At the DFT (PBEsol) level, rhombohedral Hf2Mo3N5 (No. 166) shows a mean atomic volume of 10.5 Å³/atom.
At the MACE-MPA-0+D3(BJ) (machine-learned potential) level, cubic CaTaNbO6 (No. 216) shows a mean atomic volume of 13.9 Å³/atom.
At the PET-OMat-S (machine-learned potential) level, rhombohedral ZrMoN2 (No. 166) (-0.75% biaxial strain in the (10-10) plane) shows a mean atomic volume of 11.0 Å³/atom.
At the DFT-LDA level, rhombohedral In2TeSe (No. 160) shows a mean atomic volume of 31.2 Å³/atom.
According to r2SCAN meta-GGA, orthorhombic PbSrZr2O6 (No. 65) has a mean atomic volume of 14.1 Å³/atom.
According to PET-OMat-S (machine-learned potential), rhombohedral La4HfZr2O12 (No. 148) (+1% uniaxial strain along [11-20]) has a mean atomic volume of 14.0 Å³/atom.
At the PBE+D3 level, trigonal InAl2Sb3 (No. 156) (-0.5% uniaxial strain along [0001]) shows a mean atomic volume of 31.7 Å³/atom.
According to DFT (PBE), rhombohedral LiMnOS (No. 160) (at 8 GPa) has a mean atomic volume of 10.8 Å³/atom.